formula & symmetry & system & method & remark & result & expt. \\
\hline
ScMnAl2O6 & Pc & - & PBE+U & - & a-axis length 5.371 angstrom; b-axis length 5.052 angstrom; unit-cell edge length c 7.470 angstrom; lattice angle β of the conventional cell 96.10 ° & - \\
NbOBrI & - & atomically thin sheet, under an in-plane biaxial strain of +1.5% & PBEsol & doubtful & hole conductivity effective mass (directional harmonic mean) 2.303 m₀ & - \\
ordered Nb₀.₅Ta₀.₅ & P4/mmm, #123 & - & AM05 & - & volume 18.0 Å3/atom & - \\
ZrHfH4 & C2/m & - & r2SCAN & - & electronic density of states at the Fermi level N(EF) 0.170 states/eV per atom & - \\
MgCd2HgSe4 & Pmm2 & +1.5% uniaxial strain along [010] & MACE-MPA-0 (machine-learned potential) & - & volume 29.8 Å3/atom & - \\
BiFeO₃ & R3m, #160 & P = 12 GPa & PBE+U & - & density of states N(E) averaged over approximately EF ± 0.2 eV 0.056 states/eV per atom; degree of spin polarisation around EF 25.11 % & - \\
Mg₃WS₆ & Fm3̄m, #225 & - & r2SCAN & - & density of states N(E) averaged over approximately EF ± 0.2 eV 0.446 states/eV per atom & - \\
cubic perovskite CaTiO₃ & - & P = 1.5 GPa & LDA & without LO-TO splitting & maximum zone-center phonon frequency (no LO-TO splitting) 634 1/cm & - \\
Cu3Au-type Pt₃Mn & - & ferromagnetic (111) planes stacked antiferromagnetically & PBE & - & density of states N(E) averaged over approximately EF ± 0.4 eV 1.015 states/eV per atom; maximum local spin moment 3.652 Bohr magnetons; total energy relative to the ferromagnetically initialized calculation 189.0 meV per Mn atom & Pt3Mn (Cu3Au type, Pm-3m): ordered moment 3.6 μB (for Mn, 77 K, neutron diffraction and magnetization) \\
KBi₂ & Fd3̄m, #227 & under biaxial strain of +2.4% in the (001) plane & PBEsol & doubtful: the k-mesh, or the interpolation on it, may be too coarse & volume 35.5 Å3/atom & - \\
WHfTe4 & P3m1 & - & rev-vdW-DF2 & - & density of states N(E) averaged over approximately EF ± 0.2 eV 0.338 states/eV per atom & - \\
Nb₂CuAl & Pmmm, #47 & under biaxial strain of +1% in the (001) plane & r2SCAN & - & volume 15.9 Å3/atom & - \\
SnS2 & - & sheet & PBEsol0 & - & computed band-gap energy 3.08 eV & - \\
ordered AlP₀.₅As₀.₅ & Ima2, #46 & - & GFN1-xTB (tight binding) & doubtful: it includes the strain energy of another functional's geometry & total energy with respect to the P4̄m2-ordered phase 1.322 meV per atom & - \\
AlTaCSi & R3m, #160 & lattice fixed to that of HfTaCSi & r2SCAN & - & density of states N(E) averaged over approximately EF ± 0.2 eV 0.314 states/eV per atom; average vF 6.007 10⁵ m/s & - \\
ordered W₀.₅Mo₀.₅N & P6₃/mmc, #194 & - & PBEsol & - & volume 9.9 Å3/atom & - \\